crystal & space group & system & theory & remark & result & observed \\
\hline
Ra2LaSbO6 & R-3 & +1.5% uniaxial strain along [11-20], other dimensions held & DD-r²SCANH & - & calculated E$_{g}$ (direct) 6.638 eV & - \\
Ni5PtB6 & Cm & - & DFT-PBEsol & - & longitudinal sound velocity v$_{l}$ (polycrystalline) 6.109 km s⁻¹; polycrystalline shear wave velocity 3.047 km s⁻¹; Debye characteristic temperature from elastic data 488.1 K & - \\
KB$_{2}$BiO$_{6}$ & R-3, rhombohedral & - & DFT-r2SCAN & - & heat of formation -1.96 eV/atom & - \\
LaTi$_{2}$Ga$_{4}$ & I4/mmm, tetragonal & - & PET-OMat-S (machine-learned potential) & - & softest optical mode frequency at q = 0 (negative if unstable) 100.7 1/cm & - \\
W$_{2}$TiSi$_{2}$C$_{5}$ & R3m, rhombohedral & - & r²SCAN+rVV10 & - & mean atomic volume 11.8 A^3/atom & - \\
Fe$_{2}$Ni$_{3}$Au & P4/mmm, tetragonal & - & WC & - & electronic DOS in a window of about ±0.2 eV centered on the Fermi energy 0.814 states/eV per atom; spin polarization around the Fermi energy -58.21 %; maximum local spin moment 2.645 μ_B & - \\
GaNbO$_{4}$ (gallium niobate) & P2/c, monoclinic & - & DFT (LDA) & - & average electron effective mass 0.99 m_0 & - \\
Zr$_{3}$Sn & P6$_{3}$/mmc, hexagonal & - & CHGNet 0.3.0 (machine-learned potential) & - & softest optical mode frequency at q = 0 (negative if unstable) 33.26 1/cm & - \\
SnSi$_{2}$Ge$_{3}$ & I-4m2, tetragonal & - & DFT-r2SCAN & - & calculated E$_{g}$ (direct) 0.423 eV & - \\
TiCu$_{3}$ & Pm-3m, cubic & - & DFT-HSE06 & - & electronic DOS in a window of about ±0.2 eV centered on the Fermi energy 0.738 states/eV per atom; spin polarization around the Fermi energy 42.27 %; maximum local spin moment 1.420 μ_B & - \\
ordered Cd$_{0.5}$Zn$_{0.5}$S & I-42d, tetragonal & same cell size and shape as MgZnS$_{2}$ & DFT-HSE06 & - & calculated band-gap energy 2.82 eV & - \\
ordered Sc$_{2}$CS$_{0.5}$Se$_{0.5}$ & P-6m2, hexagonal & - & DFT (LDA) & - & electronic DOS in a window of about ±0.2 eV centered on the Fermi energy 0.109 states/eV per atom & - \\
Ta$_{2}$Au & Fmmm, orthorhombic & same cell size and shape as Ta$_{2}$Pd & DFT-r2SCAN & - & softest optical mode frequency at q = 0 (negative if unstable) 77.85 1/cm & - \\
SrMgS$_{2}$O$_{8}$ & R-3, rhombohedral & (0001) biaxial strain, ε = +3% & DFT-PBEsol & - & mean atomic volume 12.1 A^3/atom & - \\
TiTaMnPt & F-43m, cubic & - & DFT-PBEsol & doubtful: the cell is unstable against strain in DFT & elastic constant C$_{11}$ 190.1 GPa; elastic constant C$_{12}$ 249.7 GPa; elastic constant C$_{44}$ 63.78 GPa & - \\
Zr$_{2}$N$_{2}$Se & P6$_{3}$/mmc, hexagonal & at a pressure of 4 GPa & DFT (LDA) & - & mean atomic volume 14.3 A^3/atom & - \\
MgCd2InPd6Si2 & R3m & - & revTPSS & doubtful: it includes the strain energy of another functional's geometry & mixing enthalpy with respect to R3m MgCdPd$_{3}$Si and R3m CdInPd$_{3}$Si -0.499 meV atom⁻¹ & - \\
ordered BaMg$_{0.5}$Cd$_{1.5}$Ge$_{2}$ & C222, orthorhombic & - & LAK & doubtful & electronic DOS in a window of about ±0.2 eV centered on the Fermi energy 0.251 states/eV per atom & - \\
Mg2ZnCd3O6 & P1 & - & DFT-PBEsol & - & mean atomic volume 13.8 A^3/atom & - \\
HfSe & P6$_{3}$/mmc, hexagonal & - & DFT-PBEsol & - & mean atomic volume 18.7 A^3/atom & - \\
Zr$_{5}$NbC$_{2}$N$_{4}$ & P-6m2, hexagonal & - & PET-OMAD-S (machine-learned potential) & - & softest optical mode frequency at q = 0 (negative if unstable) 76.73 1/cm & - \\
NbRh & P2/m, monoclinic & at a pressure of 12 GPa & DFT-HSE06 & - & electronic DOS in a window of about ±0.2 eV centered on the Fermi energy 0.758 states/eV per atom & - \\
Zr6AlO & R-3 & - & DFT-r2SCAN & - & heat of formation -0.84 eV/atom & - \\
tetragonal CsRb$_{2}$KS$_{2}$ & P$\bar{4}$m2 & under uniaxial strain of +3.6% in the [100] direction & DSH & - & calculated band-gap energy 4.34 eV & - \\
BeCuInSe$_{3}$ & Cm, monoclinic & - & PET-OMAD-S (machine-learned potential) & - & mean atomic volume 21.4 A^3/atom & - \\
MgTiIrPt & I-4m2 & - & MACE-MPA-0 (machine-learned potential) & - & mean atomic volume 15.2 A^3/atom & - \\
ScSbSe & P4/nmm, tetragonal & - & DFT-HSE06 & - & heat of formation -1.22 eV/atom & - \\
YAg$_{2}$In$_{4}$ & P4/mmm, tetragonal & same cell size and shape as ScAg$_{2}$In$_{4}$ & HISS & - & electronic DOS in a window of about ±0.2 eV centered on the Fermi energy 0.322 states/eV per atom & - \\
Mn3Si & Fm-3m & - & AM05+SOC & doubtful & electronic DOS in a window of about ±0.2 eV centered on the Fermi energy 1.040 states/eV per atom; maximum local spin moment 2.183 μ_B; largest orbital moment magnitude on any atom 0.014 μ_B & ordered moment = 1.72 μB (DO3, for Mn, B site) \\
LaAuSe$_{2}$ & Pnnm, orthorhombic & - & r²SCAN+SOC & doubtful: it includes the strain energy of another functional's geometry & heat of formation -1.46 eV/atom & - \\
NiAuIn & Imma, orthorhombic & - & DFT-PBEsol & - & a-axis length 5.513 Å; cell length b 6.576 Å; length of lattice vector c 5.947 Å; ρ 11.41 g/cm^3; mean distance to the closest neighbouring atom 2.610 Å & - \\
Ti$_{3}$MoCuNi & I4/mmm, tetragonal & - & PET-OMat-S (machine-learned potential) & - & heat of formation -0.21 eV/atom & - \\